{"compound": "double perovskite Sr2CoNbO6", "space_group": "Fm-3m, cubic", "system": "Sn at the Co position, 1 of 4 replaced", "method": "DFT (PBEsol)", "remark": "doubtful: two programs disagree under PBEsol", "substitution energy [eV]": -0.95}
{"compound": "ScAl2Si", "space_group": "P4/mmm", "system": "Ni substituting for Al, 1 in 16", "method": "DFT-LDA", "remark": "doubtful: it includes the strain energy of another functional's geometry", "substitution energy [eV]": -0.77}
{"compound": "YCuSi", "space_group": "P6_3/mmc, hexagonal", "system": "Al at the Si position, 1 of 8 replaced", "method": "DFT (PBEsol)", "substitution energy [eV]": 1.13}
{"compound": "TaB", "space_group": "Cmcm", "system": "Hf substituting for Ta, 1 in 14", "method": "r2SCAN+SOC", "remark": "doubtful: it includes the strain energy of another functional's geometry", "substitution energy [eV]": 0.05}
{"compound": "In2GaAlTe4", "space_group": "I-42m, tetragonal", "system": "Pb at the In position, 1 of 8 replaced", "method": "r2SCAN meta-GGA", "remark": "doubtful: the cell's symmetry or starting geometry may have kept it from a lower structure", "substitution energy [eV]": 0.27}
{"compound": "Ni4Cu3Zn", "space_group": "I4/mmm, tetragonal", "system": "Ga at the Zn position, 1 of 4 replaced", "method": "r2SCAN+SOC", "substitution energy [eV]": -0.85}
{"compound": "Cd6Se5Te", "space_group": "Pm, monoclinic", "system": "Zn at the Cd position (site 5 of 6), 1 of 12 replaced", "method": "SevenNet-l3i5+D3(BJ) (machine-learned potential)", "substitution energy [eV]": -0.10}
{"compound": "La4GePTe2", "space_group": "P2/m", "system": "Br substituting for P, 1 in 4", "method": "DFT-LDA", "remark": "doubtful: it includes the strain energy of another functional's geometry", "substitution energy [eV]": -0.46}
{"compound": "Ni3Al2", "space_group": "Fdd2, orthorhombic", "system": "Pd at the Ni position (site 1 of 2), 1 of 18 replaced", "method": "r2SCAN+rVV10", "substitution energy [eV]": -0.24}
{"compound": "pentatantalum trisilicide (Ta5Si3)", "space_group": "Fmmm, orthorhombic", "system": "Ag at the Ta position (11-fold site), 1 of 20 replaced", "method": "PET-OMat-S (machine-learned potential)", "substitution energy [eV]": 2.53}
{"compound": "YNi2Al3", "space_group": "P6/mmm, hexagonal", "system": "Si at the Al position (site 1 of 2), 1 of 18 replaced", "method": "r2SCAN+rVV10", "substitution energy [eV]": -0.04}
{"compound": "AgCrTeF2", "space_group": "P2/m, monoclinic", "system": "O at the F position, 1 of 12 replaced", "method": "DFT (PBEsol)", "substitution energy [eV]": 1.03}